Simulation summary

formula, space group, system, method, remark, result, expt.
NbTiHf2N4, "Pmn21, #31", -, PET-OMAD-S (machine-learned potential), -, formation energy -1.75 eV per atom, -
Al3Ga5N8, "P3m1, #156", -, PET-MAD-S 1.6 (machine-learned potential), -, volume 11.0 Å³ per atom, -
Cu3Au-type CdPt3, -, -, PET-MAD-S 1.6 (machine-learned potential), -, formation energy -0.24 eV per atom, -
PtHfSe4, "P2/m, #10", -, PBE+D3(BJ), -, volume 22.4 Å³ per atom, -
θ-Al2O3, -, -, MACE-MPA-0 (machine-learned potential), -, formation energy -3.16 eV per atom, "Al2O3 (rhombohedral, R-3c): formation enthalpy = -1675.7 kJ/mol (298 K)"
Ge6SiO8, "P63mc, #186", -, SevenNet-l3i5 (machine-learned potential), -, formation energy -1.47 eV per atom, -
Ga4InAs2Sb3, "I-4m2, #119", +1.6% equibiaxial strain in (001), PBEsol, doubtful, energy relative to the unstrained cell 3.349 meV/atom, -
MgZnSi2O6, Cm, +1% uniaxial strain along [010], optB88-vdW, doubtful, hole mass (harmonic mean over directions) 2.268 m_e, -
GeSi3O8, "Cmmm, #65", -, HSE06, -, calculated smallest direct gap 5.995 eV, -
CoWGe, "P-62m, #189", lattice parameters set to WPdGe values, LDA, -, calculated band gap 0.00 eV, -
GaZnS2Cl, "P2/m, #10", under 4.5 GPa, LDA, -, calculated smallest direct gap 1.243 eV, -
GeTe, -, 2D sheet, PBEsol, -, mean distance to the nearest neighbour 2.698 Å; height between the outermost atoms 3.036 Å; lattice constant a 4.167 Å; lattice constant b 4.223 Å; mean distance from the Te site to its 3 nearest neighbours 2.809 Å, -